Calculations on FeMnNi2 (C2, no. 5) with HSEsol (remark: doubtful: it includes the strain energy of another functional's geometry) yield an enthalpy of mixing ΔH_mix from the P2/m end members NiFe and NiMn of -1.148 meV per atom.
Calculations on Ni6MnFe5 (Cm) with r²SCAN (remark: doubtful: the reference from which the result counts may be unsound) yield an enthalpy of mixing ΔH_mix from the P2/m end members NiFe and NiMn of 10.55 meV per atom.